MgAl$_{2}$Te$_{2}$Se$_{2}$ in P1 | r2SCAN+rVV10 | constant-volume specific heat capacity at 298 K: 0.325 J/g·K
tetragonal double perovskite Cs$_{2}$AgAuCl$_{6}$ | r2SCAN+rVV10 | largest phonon frequency in the Brillouin zone: 328 cm⁻¹ | highest zone-center longitudinal optical phonon frequency: 328 cm⁻¹ | centroid of the phonon DOS: 124 cm⁻¹ | Debye temperature from the mean phonon frequency: 238 K | largest gap in the phonon spectrum: 69 cm⁻¹ | zero-point energy (ZPE): 23.1 meV atom⁻¹
ZnBeS2 in I-42d | DFT (r2SCAN) (remark: signs depend on the cell's orientation) | linear electro-optic coefficient r$_{63}$: -0.94 pm/V | linear electro-optic coefficient r$_{41}$: -0.77 pm/V
TiOF$_{2}$ (titanium oxydifluoride) in C222$_{1}$ | DFT (r2SCAN) | index of refraction for a-polarized light: 1.858 | refractive index for light polarized along the b axis: 1.803 | refractive index n$_{c}$ (E ∥ c): 2.089
tetragonal Tl₂HgSnTe₄ in I-42m, conduction electrons | HSE06+SOC | S at carrier concentration 1e+18 cm⁻³ and T = 300 K: -375 uV/K | S at carrier concentration 1e+19 cm⁻³ and T = 300 K: -187 uV/K | S at carrier concentration 1e+20 cm⁻³ and T = 300 K: -62 uV/K | S at carrier concentration 1e+21 cm⁻³ and T = 300 K: -35 uV/K
silver beryllium tin selenide (Ag$_{2}$BeSnSe$_{4}$) in I-4 | r2SCAN+rVV10 | mean vibrational wavenumber of the Ag sublattice: 74 cm⁻¹ | mean vibrational wavenumber of the Be sublattice: 443 cm⁻¹ | mean vibrational wavenumber of the Sn sublattice: 141 cm⁻¹ | mean vibrational wavenumber of the Se sublattice: 150 cm⁻¹
C$_{16}$H$_{16}$CdO$_{10}$S in C2, holes | HSE06+SOC (remark: The holes are so heavy that they may hop rather than move in bands, which the calculation assumes) | S at carrier concentration 1e+18 cm⁻³ and T = 600 K: 732 uV/K | S at carrier concentration 1e+19 cm⁻³ and T = 600 K: 533 uV/K | S at carrier concentration 1e+20 cm⁻³ and T = 600 K: 333 uV/K | S at carrier concentration 1e+21 cm⁻³ and T = 600 K: 118 uV/K
AuInSe2 in I-42m, holes | HSE06+SOC | S at carrier concentration 1e+18 cm⁻³ and T = 600 K: 685 uV/K | S at carrier concentration 1e+19 cm⁻³ and T = 600 K: 487 uV/K | S at carrier concentration 1e+20 cm⁻³ and T = 600 K: 292 uV/K | S at carrier concentration 1e+21 cm⁻³ and T = 600 K: 116 uV/K